Calculated properties

At the HSE06 level, the germanium-hafnium pair (GeAl–HfAl) in sapphire (aluminum(III) oxide) (ground-state configuration in each charge state) (remark: the supercell may bias an open shell's anisotropy; a charge isn't stable at this strain; not checked against measurements) shows a thermodynamic transition level ε(0/-1) relative to the valence band maximum under -2% biaxial strain in the (001) plane of 7.218 eV. According to PBEsol on HSE06 geometries, the carbon-chlorine pair (CO–ClO) in monoclinic gallium sesquioxide (charge 0, spin 1/2, on the O site with 3 Ga at a mean 1.91 Å and the O site with 4 Ga at a mean 2.01 Å, about Cs symmetry, nucleus: Ga with 5 O at 1.91 to 2.09 Å and 1 C at 2.19 Å, 2.19 Å from the atom with the most spin) (remark: this charge is never the stable one) has a ⁶⁹Ga quadrupolar coupling constant CQ of 11.0 MHz and a spin density integrated over the atom's Voronoi cell of 0.081 electrons. At the rev-vdW-DF2 on r2SCAN+rVV10 geometries level, the reaction Ge-S + H2 → Ge-H + H-S of one molecule with one Ge-S bond in a-GeS2 (one site chosen for a low-lying TS, d(Ge–S) = 2.25 Å, ∠Ge–S–Ge = 104°, 4 S on the attacked Ge, 2 Ge on the leaving S) (remark: barely checked against measurements; a learned potential made the glass; other bonds change too; probably about 0.2 eV too low, to judge by coupled cluster on molecules; the highest of 2 saddles; the molecule is no longer intact at the start; a higher saddle may lie on the way) shows an Ea (from the molecule's lowest state next to the bond) of 0.86 eV. According to RPBE//r2SCAN+rVV10, the removal of one surface atom as RhCl(g) on initially bare Rh(100), after adsorbing 20.9 Cl per nm² (1.15 nm² cell) (remark: not checked against measurements; a rebuilt layer, which a real surface needn't reach; an upper bound; r2SCAN+rVV10's magnetism here may be an artefact) has a lowest removal energy found among the sites, with any ligands supplied by the surface of 3.36 eV. At the RPBE ΔSCF on r2SCAN+rVV10 geometries level, a C atom (bonded to 3 H and C; one of 3 alike) of intact adsorbed tBuNH2 on bare Ir(111) surface (areal coverage of 0.98 per square nanometer) (remark: its lab check passed, but had no case like this) shows a C 1s binding energy (referenced to the Fermi level, calibrated to one measured line) of 284.41 eV. At the rev-vdW-DF2 on r2SCAN+rVV10 geometries level, one Ar atom in a-Zr2Al2O7 (at one cell's bottleneck, in a ring of 2 Al, 3 Zr and 5 O atoms, centred 1.29 Å from the nearest atom of the undisturbed glass, closest contact Ar to O 2.43 Å) (remark: not checked against measurements; a learned potential made the glass; bonds of the glass change; a lower path may be missing) shows an ETS − E_gas for permeation (TS: highest point of the easiest path through the glass, gas: free-gas reference state) of 5.73 eV and an activation energy for diffusion, from the most stable site to the top of the easiest path through the glass of 2.61 eV. According to r2SCAN, vanadium at the scandium position in ScAl (space group #221) (remark: not checked against measurements) has a solution energy of V relative to bulk V and bulk Sc of 1.20 eV. According to r2SCAN, an In atom (bonded to 6 O at 2.12 to 2.26 Å) in amorphous In-Ga mixed oxide with a molar In-to-Ga ratio of 3:1 (defect-free, melt-quenched sample 5) (remark: such values missed their lab check, which had only other elements; a learned potential made the glass) has a C_Q (e²qQ/h) of ¹¹⁵In of -172 MHz and a ηQ of 0.57. At the r2SCAN level, chromium hopping between interstitial positions in rutile germanium(IV) oxide (space group #136) (path: the lowest for long-range travel along one line, charge +3) (remark: a rival form or path lies close; the supercell may bias an open shell's anisotropy; not checked against measurements) shows a migration energy Em at ΔV/V0 = -1.5% (hydrostatic) of 1.750 eV, a migration energy Em at ΔV/V0 = +1.5% (hydrostatic) of 1.717 eV, a migration energy at -2% biaxial strain in the (001) plane of 1.543 eV, a migration energy at +2% biaxial strain in the (001) plane of 1.997 eV, a diffusion barrier for the most favourable orientation under uniaxial [100] loading, strain -1% of 1.678 eV and a diffusion barrier for the most favourable orientation under uniaxial [100] loading, strain +1% of 1.742 eV. At the CCSD(T)//ωB97X-D3(BJ) level, gaseous FeCp(OH) (name: (cyclopentadienyl)(hydroxo)iron) (remark: not checked against measurements; a ground state's spin is unsure) shows an adiabatic ionization energy (AIE) of 7.93 eV. At the r2SCAN level, monoclinic HfO2, space group P21/c, with Si on 3.12% and Ce on 3.12% of cation sites (stress-free, Hf30SiCeO64 SQS supercell, one configuration) (remark: not checked against measurements) shows a one third of the trace of the optical dielectric tensor of 4.57. According to rev-vdW-DF2 on r2SCAN+rVV10 geometries, one He atom in a-La2O3 (lowest-energy interstitial site of one cell, centre 2.68 Å from the nearest pristine host atom, shortest contact with the host He···O 2.75 Å) (remark: not checked against measurements; a learned potential made the glass) has an insertion energy (from the gas phase, negative when bound) of 0.15 eV. According to r2SCAN, the (01-12) face of SiC (carborundum) (space group #186) (4H polytype, 16.5 Å slab, relaxed in the 1×1 cell, a cut that shares one atomic plane's atoms between the two sides, with C outermost on both sides, on one of the slab's two faces, for the C atom 0.17 Å below the outermost atom) (remark: may depend on the slab's thickness) has an outward displacement from the ideal bulk position of -0.19 Å, an in-plane displacement from the bulk position of 0.87 Å, a q_Bader of -1.34 e, a minimum C-C distance of 1.387 Å and a magnetic moment on the atom of 0.01 Bohr magnetons. According to r2SCAN+rVV10//rev-vdW-DF2, CH3CHI adsorbed on Ru(0001) precovered with 11.8 F per nm² (1.02 nm² cell) (remark: the same calculation in rev-vdW-DF2 missed its lab check on clean surfaces) has a reaction energy to form it from the gases CH4, HI and H2 of 1.40 eV and a shift in adsorption energy vs. the clean surface (positive if weaker) of -0.53 eV. At the CCSD(T)//ωB97X-D3(BJ) level, the gas-phase dissociative ionization e⁻ + Mo(NtBu)(OH) → Mo(NtBu) + OH⁺ + 2 e⁻ (remark: not checked against measurements; some of this molecule's thresholds have a large triples correction; a ground state's spin is unsure; spin-contaminated) shows an Eth (thermochemical, 0 K) of 17.95 eV. At the HSE06 level, Be on Al's site next to Hf on Al's site in wurtzite AlN (space group P63mc) (charge -1, spin 1/2, about C1 symmetry, nucleus: Al with 4 N at 1.87 to 1.92 Å, 2.97 Å from the atom with the most spin) shows an e²qQ/h of ²⁷Al of 2.78 MHz, a quadrupolar asymmetry parameter ηQ of 0.63, a spin density integrated over the atom's Voronoi cell of 0.095 electrons, a PAW-sphere s spin population of the atom of 0.001 electrons, a spin-up minus spin-down p occupation in the atom's PAW sphere of 0.010 electrons and a d-orbital spin population in the atom's PAW sphere of 0.010 electrons. According to PBEsol, t-Hf0.25Zr0.75O2:Ga (P42/nmc) with 12.5% Ga on the cation sublattice and 3.12% charge-compensating V_O on the O sublattice (stress-free, Zr21Hf7Ga4O62 SQS supercell, one configuration) (remark: the same calculation in r2SCAN+rVV10 missed its lab check; the tetragonal cell is distorted, and is tetragonal only on average) has an average low-frequency dielectric constant at constant strain of 27.9, a smallest principal component of the clamped static dielectric tensor of 25.0, an intermediate principal low-frequency dielectric constant at constant strain, ionic plus electronic of 28.3 and a largest principal static dielectric constant at fixed strain of 30.4. At the r2SCAN+rVV10//rev-vdW-DF2 level, WBr5 adsorbed on Si-terminated tetragonal WSi2(112) precovered with 14.5 Si per nm² (1.24 nm² cell) (remark: the same calculation in rev-vdW-DF2 missed its lab check on clean surfaces; it may split as it lands; the search may have missed a lower arrangement of the layer) shows an adsorbate binding energy (negative = attractive) of -3.68 eV and a shift in adsorption energy vs. the clean surface (positive if weaker) of 0.07 eV. At the HSE06-D3(BJ)//r2SCAN+rVV10 with a ωB97M-V cluster correction level, the reaction CH3(g) + H* → CH4(g) (abstraction by a radical) at a surface Ge atom on hydrogen-covered germanium (111) surface (A = 1.25 nm² per surface cell) (remark: not checked against measurements; its electronic state is in doubt) shows a reaction energy ΔE, separated reactants → adsorbed products (before desorption) of -1.73 eV and a product desorption energy of 0.11 eV. At the rev-vdW-DF2 level, H adsorbed as a single atom on CoSi(100) with Co/Si termination and 3.4 CH2CHCH2 units per nm² preadsorbed (in-plane cell area 1.17 nm²) (remark: this method missed its lab check on clean surfaces) shows an E_f [reference species: H2(g)] of -0.19 eV and a shift in adsorption energy vs. the clean surface (positive if weaker) of 0.03 eV. According to r2SCAN on HSE06 geometries, the gallium-vacancy pair (GaAs–VAs) in zinc blende gallium monoarsenide (space group #216) (charge 0, spin 1/2, about C1 symmetry, nucleus: As with 4 Ga at 2.45 to 2.47 Å, 4.21 Å from the atom with the most spin) (remark: the isotropic part lacks core polarization; in a test radical the isotropic part was over 25% off the all-electron value) has a Fermi contact hyperfine constant of ⁷⁵As of 28.7 MHz and a ⁷⁵As anisotropic hyperfine constant b (A∥ = a + 2b) of 8.58 MHz. At the r2SCAN level, an In atom (bonded to 6 O; to 5 O without the defect; 2.61 Å from the defect) at interstitial H (charge +1; as a hydroxyl; nearest metals Ga at 2.4 Å, In at 2.6 Å, Ga at 2.6 Å, In at 2.9 Å and In at 2.9 Å) in amorphous In-Ga-Zn-O (In:Ga:Zn = 3:1:1) (remark: such values missed their lab check, which had only other elements; a learned potential made the glass) shows a C_Q (e²qQ/h) of ¹¹⁵In of 279 MHz and a ηQ of 0.87. At the PBEsol level, C diffusion in bulk fcc Au (remark: the same calculation in r2SCAN missed its lab check) shows an energy barrier for interstitial C migration of 0.52 eV. According to HSE06 at r2SCAN's lattice, the carbon-calcium pair (CO–CaZr) in monoclinic zirconium(IV) oxide (space group #14) (charge +4, at a 3-fold site of O, C1 symmetry, local vibrational mode: the highest of 4) (remark: its lab check passed, but had no case like this) has a harmonic vibrational wavenumber of 1590 cm^-1. According to ωB97M-V/SMD//B3LYP-D4, Si–N bond cleavage in SiH(OH)2-NHSiH3 (a silicon nitride cluster model) by HF2⁻ with NH4⁺ in aqueous solution (3 extra explicit H2O, [preassociated etchant] = 1 M, associative mechanism) (remark: this method missed its lab check; ωB97M-V's Si-N barriers are far below those from measured etch rates) has a gas-phase electronic component of the free-energy barrier at 25 °C of -21.6 kJ mol⁻¹, a solvation contribution to the Gibbs free energy of activation (implicit solvent, 25 °C) of -2.0 kJ mol⁻¹, a zero-point vibrational energy (ZPVE) contribution to the Gibbs energy of activation at 25 °C of 12.2 kJ mol⁻¹, a thermal enthalpy contribution to ΔG‡ at 25 °C of -5.9 kJ mol⁻¹ and a −TΔS‡ at 25 °C of 65.8 kJ mol⁻¹. At the r2SCAN level, the 96 O atoms in amorphous Ga-Zn mixed oxide with a molar Ga-to-Zn ratio of 2:1 (defect-free, melt-quenched sample 8) (remark: such values missed their lab check; a learned potential made the glass) shows a mean absolute ¹⁷O quadrupolar coupling constant C_Q over all sites of 4.83 MHz, a ¹⁷O QCC C_Q (mean magnitude over the 87 oxygen atoms coordinated to 3 metal centers) of 5.05 MHz and a ¹⁷O QCC C_Q (mean magnitude over the 7 oxygen atoms coordinated to 4 metal centers) of 2.53 MHz. According to r2SCAN ΔSCF on r2SCAN+rVV10 geometries, a surface Hf atom (bonded to 6 O, and to O of the adsorbate; 1.9 Å below the adsorbate-free surface's top heavy atom) beside the adsorbed product of the step O-H* + AlMe2(OiPr) → O-AlMe(OiPr)* + CH4 on hydroxylated (-111) surface of monoclinic HfO2 (2.3 terminal OH/nm², 2.3 bridging OH/nm², 2.3 H2O/nm²) (areal coverage of 0.76 per square nanometer) (remark: its lab check passed, but had no case like this; its calibration, in a metal, may not carry over; the product may have lower forms; less sure for a transition metal in a compound) has a BE(Hf 4f7/2) relative to E_vac of the surface prior to adsorption (single-line experimental calibration) of 21.13 eV. According to HISS, threefold-coordinated Si atom bonded to two Si and one O, close to the Al2O3/Si(001) interface (0.6 Å into the Si from interface 2, the lower (001) face of Si against Al2O3, total charge 0, reaction: Si-H → bare Si + H on a nearby anion) (remark: one path at one site in one model; the same calculation in HSE06 missed its lab check) has an activation energy of the forward reaction of 2.41 eV, a reverse barrier of 0.44 eV and a reaction energy, ΔE of 1.97 eV. According to r2SCAN, an O atom (bonded to 4 In at 2.05 to 2.29 Å) in amorphous In-Ga-Zn-O (In:Ga:Zn = 10:1:1) (defect-free, melt-quenched sample 6) (remark: such values missed their lab check; a learned potential made the glass) has a ¹⁷O quadrupolar coupling constant C_Q of 1.58 MHz and a ηQ of 0.74. At the r2SCAN molecular dynamics level, the recoil ejection of MoCl2 from the surface of Cl/Mo(110) at a coverage of 7.2 atoms/nm² (single trajectory, E_recoil = 9.827 eV, whole-group kick of MoCl2 (shared ligands counted) outward along the surface normal, 10 Mo-Mo + 4 Cl-Mo anchoring bonds, Mo depth 1.90 Å below the highest atom, 0.84 nm² cell at 0 K) shows a mag. moment on the MoCl2 (atomic spheres, 16.03 fs) of 0.00 Bohr magnetons, a mag. moment on the MoCl2 (atomic spheres, 32.97 fs) of 0.00 Bohr magnetons, a mag. moment on the MoCl2 (atomic spheres, 54.46 fs) of 2.63 Bohr magnetons, a mag. moment on the MoCl2 (atomic spheres, 79.67 fs) of 2.64 Bohr magnetons, a mag. moment on the MoCl2 (atomic spheres, 105.93 fs) of 3.06 Bohr magnetons and a mag. moment on the MoCl2 (atomic spheres, 146.12 fs) of 3.20 Bohr magnetons. According to r2SCAN+rVV10, GaN(10-10) with one OH on each top Ga and one H on each top N, after 2.0 OH per nm² are replaced by Cl (surface area of 0.99 nm² per cell) (remark: from a provisional projection) has a mean Cl-Ga ICOHP for added Cl bonded to 1 Ga of -6.75 eV and a mean ICOBI per Cl–Ga bond, added Cl with 1 Ga neighbors of 0.84. At the B3LYP-D4/C-PCM with no outer waters level, the aqueous [As(PO4)(OH)2]²⁻ ion (trigonal pyramidal, singlet, ligand bound by 1 phosphoryl O; ligand, in any protonation state: phosphate) shows an As–O_phosphoryl distance of 1.833 Å and an As–OOH distance of 1.813 Å.